crystal; symmetry; system; functional; theoretical VBM–CBM gap [eV]
Hf3Si2GeN8; Cm; P = 10 GPa; DD-r2SCANH; 2.0
BiVCl6; R-3; under uniaxial strain of +1% in the [0001] direction; HSE06; 2.6
V5Mn4Cu; P4/mmm; P = 3 GPa; v2-sregTM; 0.0
TaTiMoPd; P4mm; strained +1.5% in shear between [100] and [001]; HSE06; 0.0